Computed values

the aqueous cleavage of the Si-Br bond of Si(SiH3)3-Br (a cluster model of silicon after a halogen's etch) by OH⁻, 6 further explicit waters, etchant at 1 mol/L, direct path with no adduct by ωB97M-V/SMD//B3LYP-D4 (remark: this method missed its lab check; the change with temperature is unreliable; rough, as its top isn't a saddle) -> overall free-energy barrier ΔG‡ (80 °C, largest climb from the reactants or any earlier minimum) 39.2 kJ/mol, log10 of the per-bond transition state theory rate in s⁻¹ at 80 °C in 1 M etchant 7.1
β-Si<sub>3</sub>N<sub>4</sub>(0001) surface terminated with 6.0 NH<sub>2</sub> and 6.0 NH per nm², band of the scissor of NH2 bonded to Si (4 modes per cell) at the reacting site after the step Ru(dmbd)(CO)3 → Ru(dmbd)(CO)2* + CO (dmbd = 2,3-dimethylbutadiene), in-plane cell area of 1.5 nm² by PBEsol (remark: such values missed their lab check in r2SCAN+rVV10; the product may have lower forms) -> mean harmonic wavenumber weighted by IR intensity 1461 cm^-1
monoclinic zirconium(IV) oxide [P2<sub>1</sub>/c], Nb<sub>Zr</sub>-Sr<sub>Zr</sub>, charge 0, spin 1/2, about C1 symmetry, nucleus: Sr with 7 O at 2.34 to 2.47 Å, part of the defect, 2.38 Å from the atom with the most spin by PBEsol on HSE06 geometries (remark: this charge is never the stable one; the sign means little, as η is near 1) -> ⁸⁷Sr quadrupolar coupling constant C<sub>Q</sub> -61.5 MHz
thermal ALD of ruthenium on Ru(10-11) with ruthenocene as the precursor and N<sub>2</sub>H<sub>4</sub> as the co-reactant, doses: 10 Pa for 2 s then 100 Pa for 10 s, with 5 s purges by a mean-field microkinetic model on rev-vdW-DF2 (worse than guessing on published processes) (remark: this model missed its lab check; the model has no sink for the precursor's carbon, so any that stays limits growth; no sign that the precursor is stable; rests on which adsorbates are assumed to crowd each other; the precursor may go on decomposing, so the real window may end far lower; the film may be impure) -> maximum ALD window temperature in a 50–400 °C scan 400 °C
zinc-blende GaP [F-43m], N on P's site next to S on P's site, charge +1, Cs symmetry by r2SCAN -> mean N–Ga distance over 4 neighbors of the defect N atom in a 64-site cell with one k-point 2.065 Å, total spin magnetic moment 0 Bohr magnetons
Si-doped tetragonal Hf<sub>0.25</sub>Zr<sub>0.75</sub>O<sub>2</sub> (P42/nmc) with 3.12% of the cation sites substituted, fully relaxed Zr<sub>24</sub>Hf<sub>7</sub>SiO<sub>64</sub> supercell, one special quasi-random structure by HSE06 (remark: the same calculation in r2SCAN+rVV10 missed its lab check) -> orientationally averaged static dielectric constant, clamped cell 51.2, lowest principal static κ at fixed strain 19.6, intermediate principal value of the clamped static dielectric tensor 66.5, largest principal static ε<sub>r</sub> at constant strain 67.7
amorphous InGaZnO_x (In/Ga/Zn molar ratio 1/2/1), O atom (neighbours Ga at 1.86 Å (which has 3 O), Ga at 1.99 Å (6 O), In at 2.11 Å (6 O), In at 2.57 Å (5 O); 2.87 Å from the defect) at an O vacancy with one H 2.0 Å away (charge 0; as H on metal; the missing O was bonded to 2 Ga and 1 Zn; the metals nearest to the vacant site are Ga at 1.6 Å, Zn at 2.1 Å, Ga at 2.3 Å, Ga at 3.1 Å and Zn at 3.1 Å) by r2SCAN (remark: a learned potential made the glass; this form is never the stable one in HSE06) -> s-orbital spin population in the atom's PAW sphere 0.004 electrons, p-orbital spin population in the atom's PAW sphere 0.058 electrons
H<sub>3</sub>PO<sub>4</sub>-assisted hydrolysis of the Si–O bond in SiF<sub>3</sub>-OZr(OH)<sub>3</sub> (zirconium silicate cluster model) in aqueous solution, 1 M etchant, 3 more waters treated explicitly, associative channel, distinct from the lowest-lying path found by ωB97M-V/SMD//B3LYP-D4 (remark: this method missed its lab check; the metal has fewer neighbors than in many solids, so may react far more easily than its film; the metal may hold too few waters; forms with a further bridge, which can be much lower, were left out) -> overall free-energy barrier ΔG‡ (25 °C, largest climb from the reactants or any earlier minimum) 50.1 kJ/mol
Si at the Rh/SiO<sub>2</sub> coincidence phase boundary, (111) plane of Rh against the O-terminated (0001) plane of α-quartz SiO<sub>2</sub>, one solute atom per 0.81 nm², with SiO<sub>2</sub> strained -1.5% and -1.5% to fit a 13:4 surface-cell match at 13.9° rotation by RPBE (remark: not checked against measurements; an idealized interface, with no sites tried inside the SiO2; may depend strongly on the coverage) -> solute segregation energy to the lowest-energy site from a substitutional site in bulk Rh (negative if bound) -3.13 eV
individual C atom on the (0001) surface of Re by transition-state theory on PBEsol with r2SCAN+rVV10's prefactor (remark: the same calculation in r2SCAN+rVV10 missed its lab check on barriers) -> adatom hop rate per path along the easy diffusion direction at 25 °C 150000 s⁻¹, adatom hop rate per path along the easy diffusion direction at 100 °C 5.5e+06 s⁻¹, adatom hop rate per path along the easy diffusion direction at 250 °C 3.4e+08 s⁻¹, adatom hop rate per path along the easy diffusion direction at 400 °C 3.4e+09 s⁻¹
gas-phase protolysis Ni(CH2CHCH2)Cp + PH3 → Ni(CH2CHCH2)(PH2) + CpH by PW6B95-D3(BJ)//ωB97X-D3(BJ) (remark: the same calculation in ωB97M-V missed its lab check on transition metals' reaction enthalpies) -> enthalpy of reaction at 298 K 135.5 kJ/mol
bare Mo(110), band of the in-plane vibration of H bonded to three Mo (the lower in wavenumber of 2 such; one mode per cell) at the reacting site after the step N2H4 → NHNH2* + H* (N2H4 dissociates at a bond to H), 1.1 nm² cell by rev-vdW-DF2 (remark: such values missed their lab check in r2SCAN+rVV10; the product may have lower forms) -> harm. freq. 753 cm^-1
Mo/Cu(110) (single adatom, 3% biaxial compression) by transition-state theory on RPBE with r2SCAN+rVV10's prefactor (remark: not checked against measurements; the adatom is metastable, as it's lower once it enters or rearranges the surface; the adatom is partly embedded, or the surface buckles under it; the prefactor is assumed, and may be tenfold off; only a scale, as the barrier is under 3 kT) -> adatom-surface atom exchange rate per path at 25 °C 1.8e+12 s⁻¹, adatom-surface atom exchange rate per path at 100 °C 2.4e+12 s⁻¹, adatom-surface atom exchange rate per path at 250 °C 3.4e+12 s⁻¹, adatom-surface atom exchange rate per path at 400 °C 4e+12 s⁻¹
polar orthorhombic (Pca21) HfO2 with Gd on 12.5% of the cation sites, Si on 6.25% of the cation sites and compensating vacancies on 3.12% of the O sites, stress-free, one quasi-random Hf26Gd4Si2O62 cell, uniform polarization reversal with oxygen crossing the cation planes, through Pbcm by LDA (remark: the same calculation in r2SCAN+rVV10 missed its lab check; the polar phase is strongly distorted; real films switch at far lower fields) -> intrinsic switching field from the maximum slope of the energy path, forward 22.8 MV/cm, homogeneous-switching coercive field from the path's steepest slope, backward 31.3 MV/cm
free-standing Hf<sub>0.5</sub>Zr<sub>0.5</sub>O<sub>2</sub> slab (parent phase: tetragonal P42/nmc, orientation: (101), cation layers: 6), indexed on a 3.6 × 3.6 × 5.2 Å cell, Hf and Zr in alternate planes, with 2 H2O taken up on each face, doped with 2 N for O and 1 O vacancy per 45 Å² cell, dopants in the second cation layer at the face with the higher vacuum level before doping by PBEsol on r2SCAN+rVV10 geometries (remark: the same calculation in r2SCAN+rVV10 missed its lab check; includes a lasting rearrangement of the host) -> seg. energy w.r.t. film centre (negative = favourable) -0.041 eV per N
monoclinic HfO<sub>2</sub>(001)/amorphous SiO<sub>2</sub> stack, Si atom (bonded to 3 O at 1.62 to 1.64 Å and 1 Si at 2.42 Å; 1.4 Å from the defect's centre; 6.1 Å into the amorphous SiO2 from the interface) at an O vacancy (charge 0; 6.2 Å into the amorphous SiO2 from the interface) in a stack by HSE06 (remark: one small model of the interface) -> ground-state IAO charge of Si 1.38 e
near-interface oxygen vacancy in the a-Al<sub>2</sub>O<sub>3</sub>/SnO(001) stack, distance to interface 2 = 3.8 Å, in a-Al<sub>2</sub>O<sub>3</sub>, Al coordination number 3 by HSE06+D3(BJ) (remark: one site in one model; one charge is only metastable; a nearby site is lower; a lower state of another sort isn't counted; not converged with the cell's size; a lower structure may be missing; this method missed its lab check) -> defect transition level (+2/+1) above E<sub>V</sub> of SnO -1.04 eV, trap depth below the SnO conduction band edge, +2/+1 transition 1.28 eV, E(+2/+1) − E<sub>V</sub>, with E<sub>V</sub> of amorphous Al<sub>2</sub>O<sub>3</sub> 2.32 eV, E<sub>c</sub> − E(+2/+1), amorphous Al<sub>2</sub>O<sub>3</sub> 3.11 eV
amorphous In-Ga oxide (In:Ga = 1:5), O atom (bonded to 3 Ga; 3.61 Å from the defect) at an O vacancy holding one H (charge +1; as H on metal; the missing O was bonded to 1 In and 2 Ga; nearest metals Ga at 2.0 Å, In at 2.1 Å, Ga at 3.0 Å, Ga at 3.1 Å and Ga at 3.6 Å) by HSE06 on r2SCAN geometries (remark: such values missed their lab check; a learned potential made the glass) -> C_Q(¹⁷O) 5.67 MHz
monoclinic hafnium(IV) oxide, S<sub>O</sub>-S<sub>O</sub>, charge +1, spin 1/2, on the O site with 3 Hf at a mean 2.08 Å and the O site with 3 Hf at a mean 2.08 Å, about C1 symmetry, nucleus: O with 4 Hf at 2.14 to 2.26 Å, 2.97 Å from the atom with the most spin by DD-PBE0 on HSE06 geometries (remark: this charge is never the stable one) -> ¹⁷O Fermi contact term -9.50 MHz, axial component of the ¹⁷O hyperfine tensor, (A∥ − A<sub>iso</sub>)/2 -2.50 MHz, net unpaired spin inside the atomic Voronoi polyhedron 0.019 electrons
GaAs(100)-(2×2), ending in As dimers with one H each, N atom (in C5H16NSi, which has no bond to the surface; bonded to H, 2 C and Si) of reacted SiMe3(NMe2) (turned into C5H16NSi (with H from the slab, with no bond to the surface)), 0.78 nm⁻² coverage by HSE06 ΔSCF on r2SCAN+rVV10 geometries (remark: its lab check passed, but had no case like this; other products may be lower) -> N 1s core-level binding energy (CLBE, from the surface's pre-adsorption vacuum level, aligned to one measured peak) 406.19 eV
W deposition via WBr₅(g) + 5/3 Al(CH₃)₃(g) → W(s) + 5/3 AlBr₃(g) + 5/2 C₂H₆(g) by CCSD(T) with measured sublimation enthalpies -> ΔH<sub>rxn</sub>(298 K) -6.26 eV
Ni substituted for a single top-layer Si atom at the Mo/Si-terminated (110) face of the tetragonal phase of MoSi<sub>2</sub> by rev-vdW-DF2 (remark: this method missed its lab check on pure metals) -> substitutional defect formation energy E<sub>f</sub> (μ_Ni from ferromagnetic bulk Ni, μ_Si from bulk Si) 0.18 eV, solute segregation energy (zero at the corresponding site 4.5 Å deep, negative where this site is more stable) -1.55 eV
zircon (ZrSiO<sub>4</sub>), Y<sub>Zr</sub> defect, N↑ − N↓ equivalent to 1 μB at q = 0 and 0 μB at q = -1 by HSE06 (remark: depends on the cell's size; such values missed their lab check) -> luminescence band width at 0 K for capture of an electron by the defect with charge 0 0.69 eV
threefold-coordinated Ge atom bonded to three Si atoms near the interface of strain-relaxed Si<sub>0.75</sub>Ge<sub>0.25</sub>(001) with SiO<sub>2</sub>, 0.5 Å into the Si0.75Ge0.25 from interface 2, total charge 0, reaction: Ge-H → bare Ge + H in a nearby bond by r2SCAN + transition-state theory with a kT/h prefactor (remark: one path at one site in one model; more than one step, with one saddle converged; the same calculation in HSE06 missed its lab check) -> log10(k<sub>f</sub>/s⁻¹) with zero-point energy correction at 125 °C -14.6, log10(k<sub>f</sub>/s⁻¹) with zero-point energy correction at 400 °C -3.2